Computed values

Crystal  Space group  System  expt.  Method  Result
Nb2Ac2O7  Fd-3m, #227  -  -  DFT-r2SCAN  net magnetic moment μ 0.2 μB per atom
Cu3Ag3Sn4Si6P12  R3m  -  -  DFT-HSE06  calculated minimum direct band gap 0.57 eV; density ρ 4.72 g/cm^3
WKO3  Pm-3m, #221  spin-orbit: if heavy  -  the bands' velocities (r²SCAN, with PBEsol's spin-orbit correction)  ħω_p (r2SCAN, incl. any SOC correction) 5.14 eV
Fe5W2Ta3Li3Ge5  C2, #5  -  -  r²SCAN's bands fitted to HSE06's (with spin-orbit coupling)  E_g used (HSE06+SOC, < 0 for band overlap) 1.13 eV
AlSr2SbO6  Fm-3m, #225  -  -  DFT-HSE06  ΔE_f -2.6 eV/atom
ordered Ba0.25Ca0.75O  R-3m, #166  temperature: 300  -  Boltzmann equation in PET-MAD, on a structure that the potential relaxed and DFT didn't  orientationally averaged κ_ph at T = 300 K from the BTE with MLIP force constants 2.07 W m-1 K-1; maximum directional lattice thermal conductivity κ_lat at T = 300 K (BTE with MLIP force constants) 2.08 W m-1 K-1; lowest directional lattice thermal conductivity at 300 K from the Boltzmann transport equation with a machine-learning interatomic potential 2.04 W m-1 K-1; highest-to-lowest directional ratio of lattice thermal conductivity κ_l at 300 K obtained by solving the BTE with a machine learning potential (MLP) 1.02; MLIP-BTE average κ_lat at 300 K with no isotope scattering 2.11 W m-1 K-1; MLIP-BTE average phonon linewidth normalized by frequency at 300 K 3.71 %
CrSi2  I4/mmm, #139  -  CrSi2 (P6222): formation enthalpy -80 kJ/mol (298 K)  DFT-r2SCAN  ΔE_f -0.3 eV/atom
Ga2In5  Ibam, #72  -  -  DFT-r2SCAN  rigidity modulus 4 GPa; Young's modulus (Y) 12 GPa